formula  symmetry  functional  remark  energy of mixing from ZrSSe and TiSSe in the P63mc structure [meV/atom]
ZrTi3S4Se4  Cm  optB86b-vdW  doubtful: it includes the strain energy of another functional's geometry  18.87